{"formula": "ordered Hf0.5Ti0.5Te2", "sg": "Imma", "xc": "HSE06+D3(BJ)", "remark": "doubtful: it includes the strain energy of another functional's geometry", "energy relative to the P2/c phase [meV/atom]": 35.68}